First-principles data

According to r2SCAN with semicore states, an O atom (bonded to 1 In and 2 Ga at 1.82 to 2.12 Å) in amorphous InGaZnO4 (cooled at 270 K/ps) (defect-free, quenched sample 2) (remark: such values missed their lab check; a learned potential made the glass) has a ¹⁷O C_Q of 4.60 MHz.